{"formula": "Nd4NiCd", "sg": "F-43m", "xc": "PBE", "atomic volume [Å³ per atom]": 28.2}
{"formula": "NbSnSe2Te2", "case": "2D form", "xc": "PBEsol", "remark": "doubtful", "work function [eV]": 4.97}
{"formula": "Fe2CoMn2", "sg": "I4mm, no. 107", "xc": "LDA", "remark": "doubtful: it includes the strain energy of another functional's geometry", "heat of formation [eV atom⁻¹]": 0.14}
{"formula": "cubic PbVO3", "sg": "Pm-3m, no. 221", "case": "FM", "xc": "PBE", "unit-cell edge length a [Å]": 3.899, "volumetric mass density [g/cm3]": 8.577, "mean nearest-neighbour (NN) spacing [Å]": 2.111}
{"formula": "Mo2SSeTe2", "sg": "P3m1, no. 156", "case": "-1% isotropic strain within the (0001) plane", "xc": "r2SCAN+rVV10", "atomic volume [Å³ per atom]": 22.0}
{"formula": "TaNbCo6", "sg": "P-6m2", "case": "+1.2% biaxial strain in the (0001) plane", "xc": "PBEsol", "density of states within about 0.2 eV of the Fermi energy [states/eV per atom]": 0.973, "ΔE vs. the undeformed cell [meV atom⁻¹]": 5.439, "mean in-plane normal stress in the tension-positive convention [GPa]": 6.205}
{"formula": "WMoO6", "sg": "Amm2, no. 38", "case": "P = 6 GPa", "xc": "PBE", "theoretical E_g (direct) [eV]": 1.328}
{"formula": "hcp zinc", "case": "uniaxially strained by +2% along [0001]", "xc": "PET-OMat-S (machine-learned potential)", "remark": "doubtful: it relaxed to a cell whose proportions differ from the given one's by over 8%; without LO-TO splitting", "highest Γ-point phonon frequency [cm^-1]": 158, "experiment": "unstrained Zn (hcp, P63/mmc): highest zone-centre phonon 4.57 THz, or 152 cm⁻¹ (80 K, Γ3+ mode)"}
{"formula": "tin", "sg": "P63/mmc, no. 194", "xc": "PBE", "remark": "doubtful", "density of states within about 0.2 eV of the Fermi energy [states/eV per atom]": 0.052}
{"formula": "AsTe", "sg": "Fm-3m, no. 225", "case": "-0.5% isotropic strain within the (001) plane", "xc": "PBE", "density of states within about 0.2 eV of the Fermi energy [states/eV per atom]": 0.513, "Fermi velocity averaged over the Fermi surface [10⁵ m/s]": 15.14}
{"formula": "BaGeZr2O6", "sg": "Pmm2, no. 25", "xc": "PBE", "heat of formation [eV atom⁻¹]": -2.81}
{"formula": "In4P2AsSb", "sg": "Pm", "xc": "PET-OMat-S+D3(BJ) (machine-learned potential)", "arithmetic mean of the Voigt and Reuss shear moduli [GPa]": 24.94, "E_VRH [GPa]": 64.71, "Poisson's ratio (Voigt–Reuss–Hill average)": 0.297, "theoretical Vickers hardness (H_v, empirical model) [GPa]": 3.766, "polycrystalline P-wave velocity [km/s]": 4.073, "transverse wave speed c_T in a polycrystalline solid [km/s]": 2.188}
{"formula": "lutetium tantalate", "sg": "Pmn21, no. 31", "xc": "PBEsol", "remark": "without LO-TO splitting", "highest Γ-point phonon frequency [cm^-1]": 962}
{"formula": "Mg2ZnO3", "sg": "P-3m1, no. 164", "case": "[0001] axis strained by +2%, remaining dimensions unchanged", "xc": "PBE", "remark": "without LO-TO splitting", "highest Γ-point phonon frequency [cm^-1]": 588}
{"formula": "OsRuB4", "sg": "Pmm2, no. 25", "xc": "PBEsol", "atomic volume [Å³ per atom]": 8.9}
{"formula": "palladium silicide", "sg": "Fm-3m, no. 225", "case": "+1.5% isotropic strain within the (001) plane", "xc": "PET-OMat-S (machine-learned potential)", "ΔE vs. the undeformed cell [meV atom⁻¹]": 3.448, "mean in-plane normal stress in the tension-positive convention [GPa]": 2.548}
{"formula": "Mg2CdCaTe4", "sg": "Cm, no. 8", "xc": "SCAN", "CBM effective mass [m₀]": 0.21}
{"formula": "HFeSe2", "sg": "P-1, no. 2", "case": "P = 6 GPa", "xc": "PBEsol", "unit-cell edge length a [Å]": 5.637, "cell parameter along the b axis [Å]": 5.609, "c [Å]": 7.572, "volumetric mass density [g/cm3]": 6.424, "mean nearest-neighbour (NN) spacing [Å]": 1.969, "average distance from the Se site to its first coordination shell [Å]": 2.169}
{"formula": "CaCdGeP2", "sg": "P63mc, no. 186", "case": "uniaxially strained by -1% along [11-20]", "xc": "PBEsol", "unit-cell edge length a [Å]": 3.959, "c [Å]": 16.74, "volumetric mass density [g/cm3]": 4.225, "mean nearest-neighbour (NN) spacing [Å]": 2.564, "minimum first-shell distance around Cd [Å]": 2.509, "longest Cd–neighbour distance in the first coordination sphere [Å]": 2.644}
{"formula": "GeSn7", "sg": "P-43m, no. 215", "xc": "GFN1-xTB (tight binding)", "atomic volume [Å³ per atom]": 32.7}
{"formula": "Co2Rh", "sg": "P-3m1, no. 164", "xc": "LDA (VWN)", "net magnetization [μ_B/atom]": 1.27}
{"formula": "ZrMoO5", "sg": "I4mm, no. 107", "case": "P = 8 GPa", "xc": "HSE06@PBE", "theoretical E_g (direct) [eV]": 2.823}
{"formula": "ZrTi3O8", "sg": "P-4m2", "xc": "PET-OMat-S (machine-learned potential)", "atomic volume [Å³ per atom]": 12.4}
{"formula": "SnSi2Ge3", "sg": "Cc, no. 9", "case": "-1.5% isotropic strain within the (001) plane", "xc": "HSE06@PBE", "theoretical E_g (direct) [eV]": 1.375}
{"formula": "cubic double perovskite La2CoFeO6", "xc": "PET-OMat-S (machine-learned potential)", "remark": "without LO-TO splitting", "highest Γ-point phonon frequency [cm^-1]": 700}
{"formula": "YSc3In2N6", "sg": "Cm, no. 8", "case": "uniaxially strained by -0.75% along [100]", "xc": "MACE-MPA-0 (machine-learned potential)", "ΔE vs. the undeformed cell [meV atom⁻¹]": 0.463, "σ (uniaxial, tension positive) [GPa]": -1.612}
{"formula": "NiIrCo", "sg": "P3m1, no. 156", "xc": "PBEsol", "remark": "doubtful", "density of states within about 0.4 eV of the Fermi energy [states/eV per atom]": 1.405, "maximum local spin moment [μB]": 1.603}
{"formula": "In2TeSe", "sg": "R3m, no. 160", "xc": "revPBE+D3(BJ)", "remark": "without LO-TO splitting", "highest Γ-point phonon frequency [cm^-1]": 211}
{"formula": "Cd2SnGeO6", "sg": "R3, no. 146", "xc": "SevenNet-l3i5 (machine-learned potential)", "remark": "without LO-TO splitting", "highest Γ-point phonon frequency [cm^-1]": 668}
{"formula": "copper", "sg": "Fm-3m, no. 225", "xc": "LDA", "density of states within about 0.2 eV of the Fermi energy [states/eV per atom]": 0.279, "Fermi velocity averaged over the Fermi surface [10⁵ m/s]": 11.49, "arithmetic mean of the Voigt and Reuss shear moduli [GPa]": 71.49, "E_VRH [GPa]": 191.8, "C11 [GPa]": 248.0, "C12 [GPa]": 178.6, "experiment": "shear modulus 48 GPa (bulk), Young's modulus 123 GPa (approximate), C11 168.4 GPa (single crystal, 300 K, adiabatic), C12 121.4 GPa (fcc)"}
{"formula": "Ti2Cl3I3", "sg": "Amm2", "case": "-1% uniaxial strain along [100]", "xc": "optB88-vdW", "remark": "doubtful", "density of states within about 0.2 eV of the Fermi energy [states/eV per atom]": 0.546}
{"formula": "Ga6AlP2As5", "sg": "R3m, no. 160", "case": "uniaxially strained by -1% along [0001]", "xc": "PBEsol", "hole effective mass (harmonic mean over directions) [m₀]": 0.140, "ΔE vs. the undeformed cell [meV atom⁻¹]": 1.019, "σ (uniaxial, tension positive) [GPa]": -1.386}